Q: What does DFT-r2SCAN give for YbNaS2 (R-3m)?
A: The formation energy per atom is -1.9 eV per atom.

Task: estimate the r2SCAN with spin–orbit coupling result for holes in Na2AuAs (Cmcm) (remark: The undoped crystal's own electrons and holes change the coefficient by 10 μV/K or more up to 10¹⁹ per cm³ at 600 K and up to 10¹⁹ at 900 K, and the second set's often at heavier doping and lower temperature too. Those values, of which some even have their sign reversed, hang on the gap, and on giving electrons and holes the same relaxation time. r2SCAN usually makes a gap too narrow. HSE06 gives these bands a gap of 0.69 eV).
Answer: thermoelectric power at 900 K and a carrier density of 1e+18 cm⁻³ -78 μV/K, thermoelectric power at 900 K and a carrier density of 1e+19 cm⁻³ 147 μV/K, thermoelectric power at 900 K and a carrier density of 1e+20 cm⁻³ 268 μV/K and thermoelectric power at 900 K and a carrier density of 1e+21 cm⁻³ 100 μV/K

Q: What does DFT-r2SCAN give for Fe2Ba2N3 (Cmce)?
A: The net magnetic moment μ is 0.0 μB/atom.

Task: estimate the DFT-r2SCAN result for InScY2S6 (R3).
Answer: √⟨u_c²⟩ of S at 298 K 0.105 Å and u_rms,⊥c(S, 298 K) 0.098 Å

Task: estimate the HSE06 with spin–orbit coupling result for holes in Ag2ZnSnS4 (I-42m).
Answer: thermoelectric power at 600 K and a carrier density of 1e+18 cm⁻³ 664 μV/K, thermoelectric power at 600 K and a carrier density of 1e+19 cm⁻³ 466 μV/K, thermoelectric power at 600 K and a carrier density of 1e+20 cm⁻³ 273 μV/K and thermoelectric power at 600 K and a carrier density of 1e+21 cm⁻³ 120 μV/K

Task: estimate the DFT-r2SCAN result for AlIn2N3 (Cmc21).
Answer: In RMS displacement per axis at 0 K 0.034 Å, Al RMS displacement per axis at 0 K 0.043 Å and N RMS displacement per axis at 0 K 0.051 Å

Task: estimate the DFT-r2SCAN result for AlSc3O6 (Cmc21).
Answer: rms displacement of O along the a axis at 298 K 0.077 Å, rms displacement of O along the b axis at 298 K 0.074 Å and √⟨u_c²⟩ of O at 298 K 0.070 Å

Task: estimate the r2SCAN+rVV10 result for samarium oxide bromide (SmOBr) (P4/nmm) (temp. 300 K).
Answer: κph 6.6 W/m-K, κ_lat without phonon-isotope scattering 6.7 W/m-K, lattice thermal conductivity at a grain size of 100 nm 5.1 W/m-K, lattice thermal diffusivity 3.7 mm²/s, volumetric heat capacity at constant volume 1.77 MJ/(m³ K) and mode-heat-capacity-weighted average anharmonic linewidth as a percentage of frequency 1.4

Task: estimate the r2SCAN with spin–orbit coupling result for n-type conduction in wurtz-stannite CdLi2GeO4.
Answer: thermoelectric power at 300 K and a carrier density of 1e+18 cm⁻³ -365 μV/K, thermoelectric power at 300 K and a carrier density of 1e+19 cm⁻³ -179 μV/K and thermoelectric power at 300 K and a carrier density of 1e+20 cm⁻³ -52 μV/K

Task: estimate the r2SCAN with spin–orbit coupling result for valence-band holes in CaPO3F·2H2O (P-1) (remark: The holes are so heavy that they may hop rather than move in bands, which the calculation assumes).
Answer: (S²σ/τ)_max at T = 300 K 8.2 ×10¹⁰ W/(m K² s), (S²σ/τ)_max at T = 600 K 8.1 ×10¹⁰ W/(m K² s) and (S²σ/τ)_max at T = 900 K 7.8 ×10¹⁰ W/(m K² s)

Q: What does DFT-r2SCAN give for SnCs2Ge3O9 (P63/m)?
A: The nearest-neighbour bond length d(Ge–O) is 1.72 Å, the nearest-neighbour bond length d(Sn–O) is 2.05 Å and the nearest-neighbour bond length d(Cs–O) is 3.08 Å.

Task: estimate the r2SCAN with spin–orbit coupling result for valence-band holes in BiCO3F (P-62m).
Answer: thermoelectric power at 600 K and a carrier density of 1e+18 cm⁻³ 824 μV/K, thermoelectric power at 600 K and a carrier density of 1e+19 cm⁻³ 625 μV/K, thermoelectric power at 600 K and a carrier density of 1e+20 cm⁻³ 427 μV/K and thermoelectric power at 600 K and a carrier density of 1e+21 cm⁻³ 227 μV/K